Calculated properties

clean Ru(0001) surface, reaction C4H9S* → C4H8 + SH* at a full inhibitor layer of butanethiol (bound by BuSH → C4H9S* + ½ H2; 5.7 per nm²), 1.57 nm² cell
functional: transition-state theory on r²SCAN+rVV10
remark: this method missed its lab check on layers' densities and losses; a lower path may exist; the loss may only thin the layer; the product isn't quite the equation's; with estimated vibrations
log10 of the net rate per site in s⁻¹ at 150 °C, ignoring competing reactions: -6.7
log10 of the net rate per site in s⁻¹ at 250 °C, ignoring competing reactions: -2.9
log10 of the net rate per site in s⁻¹ at 350 °C, ignoring competing reactions: -0.3
log10 of the net rate per site in s⁻¹ at 450 °C, ignoring competing reactions: 1.5

a-Al2O3 with a surface OH coverage of 7.2 per nm², reaction O-H* + Ru(PhEt)(Et-chd) → O-Ru(PhEt)(Et-chd·H)* (Ru(PhEt)(Et-chd) = (1-ethyl-1,4-cyclohexadiene)(ethylbenzene)ruthenium), 1.11 nm² cell, gas at 10 Pa
functional: transition-state theory on ωB97M-V//r²SCAN+rVV10
remark: r2SCAN+rVV10 missed its lab check on sticking probabilities; a lower path may exist; crowded by its periodic images; one patch of a glass that a learned potential made; the product can fall back, so it assumes a further step that takes 1 s; the slab has a lower form
log10 of the net rate per site in s⁻¹ at 150 °C, ignoring competing reactions: -13.1
log10 of the net rate per site in s⁻¹ at 250 °C, ignoring competing reactions: -13.4
log10 of the net rate per site in s⁻¹ at 350 °C, ignoring competing reactions: -13.9
log10 of the net rate per site in s⁻¹ at 450 °C, ignoring competing reactions: -14.2

amorphous SiO2 with 4.1 Si-CH3 per nm², reaction Ru(tmm)(CO)3 → Ru(tmm)(CO)2* + CO (Ru(tmm)(CO)3 = tricarbonyl(trimethylenemethane)ruthenium), 1.45 nm² cell, gas at 10 Pa
functional: transition-state theory on r²SCAN+rVV10
remark: this method missed its lab check on sticking probabilities; may include the release of crowding strain; one patch of a glass that a learned potential made; the saddle may be that of another motion; the slab may have a lower form
log10 of the net rate per site in s⁻¹ at 150 °C, ignoring competing reactions: -15.2
log10 of the net rate per site in s⁻¹ at 250 °C, ignoring competing reactions: -12.0
log10 of the net rate per site in s⁻¹ at 350 °C, ignoring competing reactions: -9.7
log10 of the net rate per site in s⁻¹ at 450 °C, ignoring competing reactions: -8.1

non-crystalline Si3N4 with 4.3 surface NH2 and 4.3 surface NH per square nanometer, reaction [C2H3O2]* + TiCl4 → Cl* + [C2H3O2]TiCl3 at a full inhibitor layer of acetic acid (bound by AcOH + NH2* → C2H3O2* + NH3; 4.3 per nm²), less one molecule per cell,, 1.16 nm² cell, gas at 10 Pa
functional: transition-state theory on HSE06-D3(BJ)//r²SCAN+rVV10
remark: not checked against measurements; its edge-sharing tetrahedra may be unusually reactive; one patch of a glass that a learned potential made; the slab has a lower form; with estimated vibrations
log10 of the net rate per site in s⁻¹ at 150 °C, ignoring competing reactions: -13.1
log10 of the net rate per site in s⁻¹ at 250 °C, ignoring competing reactions: -8.1
log10 of the net rate per site in s⁻¹ at 350 °C, ignoring competing reactions: -5.4

clean W(110) surface, reaction HfCp(NMe2)3 → C11H22HfN3* + H* (by C-H scission; HfCp(NMe2)3 = (cyclopentadienyl)tris(dimethylamido)hafnium) at a full inhibitor layer of thiophene (bound by thiophene → C4H4S*; 2.7 per nm²), 1.48 nm² cell, gas at 10 Pa
functional: transition-state theory on optB88-vdW//r²SCAN+rVV10
remark: not checked against measurements; a product has no bond to the surface, and might desorb; assumes that the H is carried off; with estimated vibrations
log10 of the net rate per site in s⁻¹ at 150 °C, ignoring competing reactions: -6.3
log10 of the net rate per site in s⁻¹ at 250 °C, ignoring competing reactions: -6.5
log10 of the net rate per site in s⁻¹ at 350 °C, ignoring competing reactions: -6.6